Relaxed structures from a DFT study of ZrN (Fm-3m); in tension along [210]

They can include metastable forms, forms that only their symmetry keeps from distorting, and reference structures, such as a clean host or a free molecule. Many lattices were held, and may come from another functional.

The crystal (ZrN), relaxed in r2SCAN with its tensile strain held at 1% and its other strains free:
{"group": "C2/m", "cell": {"a": 4.588, "b": 4.579, "c": 3.233, "beta": 134.48}, "sites": [["N", "2b", 0, 0.5, 0], ["Zr", "2a", 0, 0, 0]]}

The crystal (ZrN), relaxed in r2SCAN with its tensile strain held at 2.5% and its other strains free:
{"group": "C2/m", "cell": {"a": 4.592, "b": 4.569, "c": 3.221, "beta": 133.71}, "sites": [["N", "2b", 0, 0.5, 0], ["Zr", "2a", 0, 0, 0]]}

The crystal (ZrN), relaxed in r2SCAN with its tensile strain held at 5% and its other strains free:
{"group": "C2/m", "cell": {"a": 4.598, "b": 4.553, "c": 3.204, "beta": 132.44}, "sites": [["N", "2b", 0, 0.5, 0], ["Zr", "2a", 0, 0, 0]]}

The crystal (ZrN), relaxed in r2SCAN with its tensile strain held at 7.5% and its other strains free:
{"group": "C2/m", "cell": {"a": 4.601, "b": 4.536, "c": 3.19, "beta": 131.16}, "sites": [["N", "2b", 0, 0.5, 0], ["Zr", "2a", 0, 0, 0]]}

The crystal (ZrN), relaxed in r2SCAN with its tensile strain held at 10% and its other strains free:
{"group": "C2/m", "cell": {"a": 4.601, "b": 4.519, "c": 3.181, "beta": 129.87}, "sites": [["N", "2b", 0, 0.5, 0], ["Zr", "2a", 0, 0, 0]]}

The crystal (ZrN), relaxed in r2SCAN with its tensile strain held at 12.5% and its other strains free:
{"group": "C2/m", "cell": {"a": 4.596, "b": 4.503, "c": 3.182, "beta": 128.61}, "sites": [["N", "2b", 0, 0.5, 0], ["Zr", "2a", 0, 0, 0]]}

The crystal (ZrN), relaxed in r2SCAN with its tensile strain held at 17.5% and its other strains free:
{"group": "C2/m", "cell": {"a": 4.571, "b": 4.471, "c": 3.2, "beta": 126.07}, "sites": [["N", "2b", 0, 0.5, 0], ["Zr", "2a", 0, 0, 0]]}

The crystal (ZrN), relaxed in r2SCAN with its tensile strain held at 20% and its other strains free:
{"group": "C2/m", "cell": {"a": 4.552, "b": 4.457, "c": 3.219, "beta": 124.82}, "sites": [["N", "2b", 0, 0.5, 0], ["Zr", "2a", 0, 0, 0]]}

The crystal (ZrN), relaxed in r2SCAN with its tensile strain held at 15% and its other strains free:
{"group": "C2/m", "cell": {"a": 4.586, "b": 4.487, "c": 3.188, "beta": 127.34}, "sites": [["N", "2b", 0, 0.5, 0], ["Zr", "2a", 0, 0, 0]]}

The crystal (ZrN), relaxed in PBEsol with its tensile strain held at 1% and its other strains free:
{"group": "C2/m", "cell": {"a": 4.556, "b": 4.547, "c": 3.209, "beta": 134.47}, "sites": [["N", "2b", 0, 0.5, 0], ["Zr", "2a", 0, 0, 0]]}

The crystal (ZrN), relaxed in PBEsol with its tensile strain held at 2.5% and its other strains free:
{"group": "C2/m", "cell": {"a": 4.56, "b": 4.539, "c": 3.195, "beta": 133.69}, "sites": [["N", "2b", 0, 0.5, 0], ["Zr", "2a", 0, 0, 0]]}

The crystal (ZrN), relaxed in PBEsol with its tensile strain held at 5% and its other strains free:
{"group": "C2/m", "cell": {"a": 4.567, "b": 4.525, "c": 3.174, "beta": 132.4}, "sites": [["N", "2b", 0, 0.5, 0], ["Zr", "2a", 0, 0, 0]]}

The crystal (ZrN), relaxed in PBEsol with its tensile strain held at 7.5% and its other strains free:
{"group": "C2/m", "cell": {"a": 4.574, "b": 4.511, "c": 3.157, "beta": 131.13}, "sites": [["N", "2b", 0, 0.5, 0], ["Zr", "2a", 0, 0, 0]]}

The crystal (ZrN), relaxed in PBEsol with its tensile strain held at 10% and its other strains free:
{"group": "C2/m", "cell": {"a": 4.575, "b": 4.493, "c": 3.149, "beta": 129.86}, "sites": [["N", "2b", 0, 0.5, 0], ["Zr", "2a", 0, 0, 0]]}

The crystal (ZrN), relaxed in PBEsol with its tensile strain held at 12.5% and its other strains free:
{"group": "C2/m", "cell": {"a": 4.571, "b": 4.478, "c": 3.148, "beta": 128.59}, "sites": [["N", "2b", 0, 0.5, 0], ["Zr", "2a", 0, 0, 0]]}

The crystal (ZrN), relaxed in PBEsol with its tensile strain held at 15% and its other strains free:
{"group": "C2/m", "cell": {"a": 4.563, "b": 4.462, "c": 3.152, "beta": 127.31}, "sites": [["N", "2b", 0, 0.5, 0], ["Zr", "2a", 0, 0, 0]]}

The crystal (ZrN), relaxed in PBEsol with its tensile strain held at 17.5% and its other strains free:
{"group": "C2/m", "cell": {"a": 4.55, "b": 4.447, "c": 3.161, "beta": 126.04}, "sites": [["N", "2b", 0, 0.5, 0], ["Zr", "2a", 0, 0, 0]]}

The crystal (ZrN), relaxed in PBEsol with its tensile strain held at 20% and its other strains free:
{"group": "C2/m", "cell": {"a": 4.53, "b": 4.434, "c": 3.179, "beta": 124.77}, "sites": [["N", "2b", 0, 0.5, 0], ["Zr", "2a", 0, 0, 0]]}

The crystal (ZrN), relaxed in PBEsol with its tensile strain held at 16.2% and its other strains free:
{"group": "C2/m", "cell": {"a": 4.557, "b": 4.455, "c": 3.156, "beta": 126.7}, "sites": [["N", "2b", 0, 0.5, 0], ["Zr", "2a", 0, 0, 0]]}

The crystal (ZrN), relaxed in RPBE with its tensile strain held at 1% and its other strains free:
{"group": "C2/m", "cell": {"a": 4.621, "b": 4.612, "c": 3.257, "beta": 134.48}, "sites": [["N", "2b", 0, 0.5, 0], ["Zr", "2a", 0, 0, 0]]}

The crystal (ZrN), relaxed in RPBE with its tensile strain held at 2.5% and its other strains free:
{"group": "C2/m", "cell": {"a": 4.624, "b": 4.602, "c": 3.245, "beta": 133.71}, "sites": [["N", "2b", 0, 0.5, 0], ["Zr", "2a", 0, 0, 0]]}

The crystal (ZrN), relaxed in RPBE with its tensile strain held at 5% and its other strains free:
{"group": "C2/m", "cell": {"a": 4.631, "b": 4.585, "c": 3.228, "beta": 132.45}, "sites": [["N", "2b", 0, 0.5, 0], ["Zr", "2a", 0, 0, 0]]}

The crystal (ZrN), relaxed in RPBE with its tensile strain held at 7.5% and its other strains free:
{"group": "C2/m", "cell": {"a": 4.634, "b": 4.568, "c": 3.215, "beta": 131.17}, "sites": [["N", "2b", 0, 0.5, 0], ["Zr", "2a", 0, 0, 0]]}

The crystal (ZrN), relaxed in RPBE with its tensile strain held at 10% and its other strains free:
{"group": "C2/m", "cell": {"a": 4.632, "b": 4.55, "c": 3.208, "beta": 129.88}, "sites": [["N", "2b", 0, 0.5, 0], ["Zr", "2a", 0, 0, 0]]}

The crystal (ZrN), relaxed in RPBE with its tensile strain held at 12.5% and its other strains free:
{"group": "C2/m", "cell": {"a": 4.626, "b": 4.533, "c": 3.212, "beta": 128.63}, "sites": [["N", "2b", 0, 0.5, 0], ["Zr", "2a", 0, 0, 0]]}

The crystal (ZrN), relaxed in RPBE with its tensile strain held at 17.5% and its other strains free:
{"group": "C2/m", "cell": {"a": 4.592, "b": 4.501, "c": 3.239, "beta": 126.11}, "sites": [["N", "2b", 0, 0.5, 0], ["Zr", "2a", 0, 0, 0]]}

The crystal (ZrN), relaxed in RPBE with its tensile strain held at 15% and its other strains free:
{"group": "C2/m", "cell": {"a": 4.611, "b": 4.517, "c": 3.222, "beta": 127.36}, "sites": [["N", "2b", 0, 0.5, 0], ["Zr", "2a", 0, 0, 0]]}

The crystal (ZrN), relaxed in RPBE with its tensile strain held at 20% and its other strains free:
{"group": "C2/m", "cell": {"a": 4.573, "b": 4.488, "c": 3.262, "beta": 124.91}, "sites": [["N", "2b", 0, 0.5, 0], ["Zr", "2a", 0, 0, 0]]}
